Computed values

formula, symmetry, system, functional, result, experiment
CdSe, Fm-3m, -, PBEsol, mean Fermi velocity 4.428 10⁵ m/s, -
V4SnGe3H4, P-6m2, -, PBE, density of states within about 0.4 eV of the Fermi level 0.527 states/eV per atom; energy of mixing from VSnH and VGeH in the P-6m2 structure 23.59 meV/atom, -
zinc blende Si₀.₅Ge₀.₅(110) slab, -, H-capped slab of thickness 15.7 Å, PBE, theoretical band gap 0.87 eV, "Si0.5Ge0.5 (alloy, amorphous): optical gap 1.43 eV (film, hydrogenated a-Si,Ge:H, about 50 at.% Ge, magnetron sputtered, Tauc plot)"
In₂Ga₄P₃As₃, P1, "substitutional Al on the In site (next to 1 As and 3 P), sublattice concentration 1/6", HSE06@PBE, theoretical widest gap near the Fermi level 1.595 eV; theoretical gap between filled and empty levels 1.595 eV, -